Calculated properties

With ωB97M-V//r2SCAN+rVV10 with a CCSD(T) cluster correction, we obtain for the ligand transfer F* + SiHCl(CH3)2 → H* + SiFCl(CH3)2, which hands H to a top Si atom (originally bonded to 3 O and 1 F) on amorphous SiO2 (4.1 F nm⁻²) (surface area of 1.45 nm² per cell) (remark: not checked against measurements; one patch of a glass that a learned potential made; the surface is metastable, as it has a lower form) an E_ads before reaction (negative = bound) of -0.49 eV, an E_rxn, isolated reactants to isolated products of 0.01 eV, a reaction energy from the separated reactants to the adsorbed products, before desorption of -0.42 eV and an E_des(product) of 0.42 eV.
With r2SCAN+rVV10, we obtain for the reaction N-SiH2(NEt2)* + NH2 → N-SiH2(NEtCHMe)* + NH3 (hydrogen abstraction by a radical; following N-H* + SiH2(NEt2)2 → N-SiH2(NEt2)* + HNEt2; the grafted Si is bonded to one NH of the surface) on (0001)-oriented beta-Si3N4 with surface concentrations of 6.0 NH2/nm2 and 6.0 NH/nm2 (in-plane supercell area of 1.50 nm²) (remark: not checked against measurements; no other adsorption site was searched) an adsorption energy E_ads of the reactant (negative = exothermic) of -0.12 eV.